Simulation summary

When As1 O3 Tl1 (space group P-31c, no. 163) is calculated with r2SCAN+rVV10, the E_above_hull is 0.0 meV per atom, the E_coh per atom is 4.08 eV atom⁻¹, the calculated density is 6.99 g cm⁻³ and the ΔE_f with SOC is -1.258 eV atom⁻¹.